## Ba4Cu3 (C2/m)
PET-OMat-S (machine-learned potential) results
Hill-averaged shear modulus G_H: 8.09 GPa
modulus of elasticity (Hill average): 20.76 GPa
Hill-averaged Poisson ratio: 0.283
longitudinal wave speed c_L in a polycrystal: 2.414 km s⁻¹
polycrystalline shear wave velocity: 1.328 km s⁻¹
θ_D^el: 130.8 K

## BaAu2GaGe (P4/nmm), (100) surface, 9.2 Å film
TM results
WF: 3.63 eV

## Cs₂TeI₄ (I4/mmm, No. 139), (101) surface, 19.3 Å slab
PBEsol results
surface energy σ: 0.06 J/m²

## BaMg2Sn2 (P4/nmm)
r²SCAN results
lattice parameter along the a axis: 4.925 Å
length of lattice vector c: 24.26 Å
crystal density: 4.779 g/cm³
nearest-neighbor distance averaged over all atoms: 3.064 Å
separation of the closest pair of atoms: 2.835 Å

## In₈PAs₇ (Amm2, No. 38)
GW (G₀W₀@r2SCAN) results
calculated largest energy gap near the Fermi level: 0.256 eV
calculated energy of the lowest unoccupied state relative to the highest occupied state: 0.256 eV

## Al3BNP3 (Cm), (010) surface, 8.7 Å film
vdW-DF3-opt2 results
remark: doubtful: it includes the strain energy of another functional's geometry
surface energy σ: 0.71 J/m²

## Pt2Pd4B (Fddd), neutral Pt vacancy, 28-atom cell, from the pure elements
optB88-vdW results
remark: doubtful: it includes the strain energy of another functional's geometry
E_form: 1.16 eV

## ZnBaO₂ (P3₁21, No. 152)
rigid-ion Morse (force field) results
B_0: 77 GPa

## rock-salt LuS (Fm3̄m, No. 225)
HSE06 results
density of states N(E) averaged over approximately E_F ± 0.4 eV: 0.326 states/eV per atom

## Ga₃PAs₂ (Cc, No. 9), (010) surface, 5.9 Å slab
TASK results
valence band maximum below the vacuum level: 5.31 eV

## Al₄Ag₃AuSr₂ (C222, No. 21), Sn_Al (site 2 of 3), site fraction 1/12
vdW-DF-cx results
density of states N(E) averaged over approximately E_F ± 0.4 eV: 0.460 states/eV per atom

## Ta₃HfSiGe (C2, No. 5)
r²SCAN results
crystal density: 13.47 g/cm³
nearest-neighbor distance averaged over all atoms: 2.645 Å
mean nearest-neighbour (NN) distance of silicon for a coordination number of 10: 2.663 Å
mean nearest-neighbour (NN) distance of germanium for a coordination number of 10: 2.663 Å

## rhombohedral NiLaO₃, Hf_Ni, Hf doping level: 25%
OFR2 results
density of states N(E) averaged over approximately E_F ± 0.4 eV: 0.117 states/eV per atom
degree of spin polarisation around E_F: 55.27 %
net μ_spin per cell: 4 μ_B
largest atomic spin magnetic moment: 1.305 μ_B

## Ti3VMn4 (P4/mmm), neutral Mn-on-V antisite, 32-atom cell
r2SCAN+rVV10 results
remark: doubtful: the average over energy may be far from the value at the Fermi level itself, and can even change the other way
density of states N(E) averaged over approximately E_F ± 0.4 eV: 0.912 states/eV per atom

## Au₂Nb (P6/mmm, No. 191), (112̄0) surface, 4.6 Å slab
r²SCAN results
nearest-neighbor distance averaged over all atoms: 2.743 Å
film thickness t from the outermost nuclear positions: 2.904 Å
separation of the closest pair of atoms: 2.743 Å

## Rb2O (R-3m)
PBEsol results
lattice parameter along the a axis: 4.171 Å
length of lattice vector c: 37.70 Å